clean Cu(111), O atom (bonded to C; O-C 1.14 Å) of intact adsorbed Ni(CO)4, coverage 1.14 per nm² by PBEsol ΔSCF on r²SCAN+rVV10 geometries (remark: not checked against measurements; a charge-transfer final state, so the main line may lie higher) => core-level O 1s binding-energy shift (relative to O bonded to C in gaseous Ni(CO)4, after adding the adsorbate-free surface's work function) -1.92 eV